Simulation summary

- A15 Ti3Ir (space group Pm-3n), Re substituting for Ir, 1 in 8: r²SCAN+D3(BJ)+SOC substitution energy 1.96 eV
- Sn2Si5 (space group C2/m), B substituting for Si (site 2 of 5), 1 in 30: DFT-LDA (remark: doubtful: it includes the strain energy of another functional's geometry) substitution energy 1.16 eV
- hexagonal lithium potassium sulfate, chlorine substituting for oxygen (ClO) (2-fold site), 1 in 24: HSE substitution energy 3.21 eV
- Cd2HgS2Se (space group Cmc21), aluminum substituting for mercury (AlHg), 1 in 6: GGA-PBEsol substitution energy -1.02 eV